Calculated properties

rhombohedral WIr$_{3}$ZrHf (space group R3m) / r²SCAN+D3(BJ) (remark: doubtful: the cell and its end members may not have kept one structure) / energy of mixing from HfZrW4 and HfZrIr4 in the F-43m structure -113.6 meV/atom